| Crystal | Space group | Case | Theory | Remark | Result |
|---|---|---|---|---|---|
| indium gallium zinc oxide | R3m | Mn_Zn defect, ordered model, charge +1, 4 unpaired electrons, no free-carrier scattering, 1e20 defects/cm³, averaged over directions | HSE06 (partly with r2SCAN force constants) + T-matrix and Boltzmann transport | the same calculation in r2SCAN missed its lab check on dopants that give free carriers; leaves out scattering by the defect's spin or reorientation; the real, disordered material conducts heat much less well | lattice thermal conductivity at 300 K (with only the defect's mass change) 24.5 W/(m K) |
| 4H-silicon carbide | - | Ta_C defect, 4H polytype, quasi-cubic (k) C site, charge +2, 1 unpaired electron, Ta relaxed off the site, no free-carrier scattering, 1e20 defects/cm³, averaged over directions | HSE06 (partly with r2SCAN force constants) + T-matrix and Boltzmann transport | the same calculation in r2SCAN missed its lab check on dopants that give free carriers; the defect's scattering is probably a little low; leaves out scattering by the defect's spin or reorientation; from a small supercell, whose images affect the defect strongly | lattice thermal conductivity at 300 K (with only the defect's force-constant change) 195 W/(m K) |